DFT results

hexagonal WSTe in P-6m2, hexagonal, +3% strain along [1-100], no Poisson relaxation | PBE+D3(BJ) | mean distance to the nearest neighbour 2.573 Å | shortest distance from Te to its first shell of neighbours 2.700 Å | longest distance from Te to its first shell of neighbours 2.714 Å
WS2, sheet | DFT-PBEsol | mean distance to the nearest neighbour 2.399 Å | height between the outermost atoms 3.134 Å | lattice constant a 3.146 Å | mean distance from the W site to its 6 nearest neighbours 2.399 Å
wakefieldite (VYO₄), +3% strain along [110], no Poisson relaxation | DFT-PBEsol | mean distance to the nearest neighbour 1.819 Å | shortest distance from V to its first shell of neighbours 1.716 Å | longest distance from V to its first shell of neighbours 1.716 Å
hexagonal Sn₆Mn₃Fe₃Sc in P6mm, hexagonal, +1.5% equibiaxial strain in (0001), other strain components zero | DFT-PBE | mean distance to the nearest neighbour 2.761 Å | shortest distance from Sn to its first shell of neighbours 2.717 Å | longest distance from Sn to its first shell of neighbours 3.044 Å
orthorhombic Ga₅Pb₃ in C222, orthorhombic, lattice parameters set to Pb₃Sn₅ values | DFT (r2SCAN) | mean distance to the nearest neighbour 2.856 Å | mean distance from the Ga site to its 6 nearest neighbours 2.937 Å
tetragonal ordered AlAs₀.₅P₀.₅ in P-4m2, tetragonal, lattice parameters set to Ga₂AsP values | DFT-PBE | mean distance to the nearest neighbour 2.421 Å | mean distance from the Al site to its 4 nearest neighbours 2.436 Å
cubic AlTi in Pm-3m, cubic, lattice parameters set to TiCu values | DFT-PBE | mean distance to the nearest neighbour 2.671 Å | mean distance from the Al site to its 8 nearest neighbours 2.671 Å
orthorhombic Mo₃NbS₈ in Pmm2, orthorhombic, +4.5% [100]/[001] shear strain | r2SCAN+D3(BJ) | mean distance to the nearest neighbour 2.396 Å | shortest distance from Mo to its first shell of neighbours 2.391 Å | longest distance from Mo to its first shell of neighbours 2.429 Å
tetragonal NbAlPb₂O₆ in P4/mmm, tetragonal, +2% equibiaxial strain in (001), other strain components zero | DFT-PBE | mean distance to the nearest neighbour 2.129 Å | shortest distance from Al to its first shell of neighbours 1.952 Å | longest distance from Al to its first shell of neighbours 2.032 Å
rhombohedral FeBi₂ScO₆ in R3, rhombohedral, +2% equibiaxial strain in (0001), other strain components zero | DFT-PBEsol (remark: not the ground state) | mean distance to the nearest neighbour 2.062 Å | shortest distance from Fe to its first shell of neighbours 1.965 Å | longest distance from Fe to its first shell of neighbours 2.190 Å
Cu2ZnSnSTe3 in P1, -3.6% uniaxial strain along [001], other dimensions held | DFT-PBEsol | mean distance to the nearest neighbour 2.383 Å | shortest distance from Cu to its first shell of neighbours 2.227 Å | longest distance from Cu to its first shell of neighbours 2.558 Å
ordered PbS₀.₅Se₀.₅, 2D sheet, +0.5% in-plane biaxial strain | DFT (LDA) | mean distance to the nearest neighbour 2.708 Å | height between the outermost atoms 2.830 Å | shortest distance from S to its first shell of neighbours 2.647 Å | longest distance from S to its first shell of neighbours 2.945 Å
monoclinic V₂W₂SeTe₇ in Pm, monoclinic, lattice parameters set to W₂Mo₂SeTe₇ values | rev-vdW-DF2 | mean distance to the nearest neighbour 2.677 Å | mean distance from the V site to its 8 nearest neighbours 2.735 Å
cubic Pd₅Zr in F-43m, cubic, lattice parameters set to ZrCu₅ values | DFT-PBEsol | mean distance to the nearest neighbour 2.536 Å | mean distance from the Pd site to its first shell of neighbours 2.581 Å
orthorhombic ordered SnS₁.₅Te₀.₅ in Ima2, orthorhombic, +4.5% [100]/[001] shear strain | DFT-PBE | mean distance to the nearest neighbour 2.654 Å | shortest distance from S to its first shell of neighbours 2.582 Å | longest distance from S to its first shell of neighbours 2.697 Å
tetragonal CrCdF₄ in I4/mcm, tetragonal, +4.5% [110]/[001] shear strain | DFT-PBE | mean distance to the nearest neighbour 2.042 Å | shortest distance from Cr to its first shell of neighbours 1.964 Å | longest distance from Cr to its first shell of neighbours 2.005 Å
monoclinic AlGa₄InN₆ in Cm, monoclinic, +2% strain along [100], no Poisson relaxation | DFT (LDA) | mean distance to the nearest neighbour 1.940 Å | shortest distance from In to its first shell of neighbours 2.094 Å | longest distance from In to its first shell of neighbours 2.122 Å
rhombohedral NbAgS₃ in R3c, rhombohedral, +3.6% strain along [1-100], no Poisson relaxation | DFT-PBEsol | mean distance to the nearest neighbour 2.365 Å | shortest distance from Nb to its first shell of neighbours 2.308 Å | longest distance from Nb to its first shell of neighbours 2.719 Å
orthorhombic PbSiGe₂ in Pmm2, orthorhombic, +4.5% [100]/[001] shear strain | DFT-PBEsol | mean distance to the nearest neighbour 2.504 Å | shortest distance from Pb to its first shell of neighbours 2.639 Å | longest distance from Pb to its first shell of neighbours 2.700 Å
TaWMo2P4 in Cm, +2% biaxial strain in the (100) plane, other dimensions held | DFT-PBE | mean distance to the nearest neighbour 2.487 Å | shortest distance from Mo to its first shell of neighbours 2.482 Å | longest distance from Mo to its first shell of neighbours 2.569 Å
rhombohedral TiScC₂ in R-3m, rhombohedral, +2% strain along [0001], no Poisson relaxation | DFT-PBEsol | mean distance to the nearest neighbour 2.213 Å | shortest distance from Ti to its first shell of neighbours 2.181 Å | longest distance from Ti to its first shell of neighbours 2.181 Å
BSb, 2D sheet | DFT (r2SCAN) | mean distance to the nearest neighbour 2.148 Å | height between the outermost atoms 0.000 Å | lattice constant a 3.721 Å | mean distance from the Sb site to its 3 nearest neighbours 2.148 Å
monoclinic Ni₇PdGe₇Si in Pm, monoclinic, +1.6% equibiaxial strain in (001), other strain components zero | DFT-PBE | mean distance to the nearest neighbour 2.382 Å | shortest distance from Ni to its first shell of neighbours 2.307 Å | longest distance from Ni to its first shell of neighbours 2.948 Å
orthorhombic Nb₂P₅ in Pnma, orthorhombic, +1% equibiaxial strain in (001), other strain components zero | DFT-PBE | mean distance to the nearest neighbour 2.423 Å | shortest distance from Nb to its first shell of neighbours 2.526 Å | longest distance from Nb to its first shell of neighbours 3.025 Å